DFT results

Task: estimate the transition-state theory on rev-vdW-DF2//r2SCAN+rVV10 (no better than guessing on published processes) result for the initial uptake of dichlorobis(cyclopentadienyl)hafnium after the inhibitor (dimethylamino)trimethylsilane (100 Pa; a layer with a one-molecule gap in each cell wherever it stays) on clean Ru(0001) vs. amorphous HfO2 with 6.7 OH/nm² (precursor at 10 Pa) (remark: this method missed its lab check on sticking probabilities; first steps on ideal surfaces, not a film's selectivity; one patch of a glass that a learned potential made; the limits are for a further step that takes 1 s or no time; this approach missed its lab check on selectivity; uptake on HfO2 is rough; uptake on Ru(0001) is rough).
Answer: lower bound on log10(r_uptake on Ru(0001) / r_uptake on HfO2) at 150 °C 11.4, lower bound on log10(r_uptake on Ru(0001) / r_uptake on HfO2) at 250 °C 6.6, upper bound on log10 of the uptake-rate ratio, Ru(0001) to HfO2, at 150 °C 12.7 and upper bound on log10 of the uptake-rate ratio, Ru(0001) to HfO2, at 250 °C 11.1